## Mo<sub>2</sub>PtCu (space group Pmm2, #25)
EAM (force field) results
shear modulus (VRH average): 20.04 GPa
VRH-averaged elastic modulus E: 57.13 GPa
ν<sub>H</sub>: 0.426
longitudinal wave velocity of the polycrystalline aggregate: 3.539 km/s
shear sound speed (polycrystalline): 1.273 km/s
Debye temperature Θ<sub>D</sub> from the average sound velocity: 174.1 K

## Ga<sub>2</sub>AlP<sub>2</sub>As (space group Imm2, #44)
HSE06 hybrid DFT results
theoretical electronic band gap: 2.16 eV

## Ti<sub>4</sub>NiPt<sub>3</sub>Ge<sub>4</sub> (space group P-43m, #215)
MS2 results
remark: doubtful: it includes the strain energy of another functional's geometry
alloy formation enthalpy from the F-43m parent compounds TiPtGe and TiNiGe: 15.40 meV atom⁻¹

## Ga3AlP2Sb2 (space group Cmm2), on the lattice of Ga3AlP2As2
HSE06 hybrid DFT results
theoretical lowest direct band-gap energy E<sub>dir</sub>: 0.978 eV

## RbI<sub>2</sub> (space group I4/mmm, #139)
HSE06 hybrid DFT results
remark: without LO-TO splitting
ω<sub>max</sub>(Γ): 175 cm-1

## SrSnSO<sub>6</sub> (space group P312, #149)
PET-OMat-S (machine-learned potential) results
compression modulus: 103 GPa

## PtGe<sub>2</sub> (space group Pnnm, #58)
r²SCAN+rVV10 results
E<sub>f</sub>: -0.33 eV per atom

## MnZnTe<sub>2</sub> (space group P-4m2, #115)
r²SCAN+rVV10 results
E<sub>f</sub>: -0.49 eV per atom

## K2NaTaO8 (space group I-42m)
DD-RSH-CAM results
theoretical electronic band gap: 8.47 eV

## Cs2NaCdF6 (space group Fm-3m)
AM05 results
theoretical electronic band gap: 0.00 eV

## PbZn<sub>3</sub>SSe<sub>3</sub> (space group Cm, #8)
r2SCAN meta-GGA results
theoretical lowest direct band-gap energy E<sub>dir</sub>: 2.202 eV

## PbSiS2Se2 (space group C2)
DFT (PBEsol) results
theoretical electronic band gap: 0.24 eV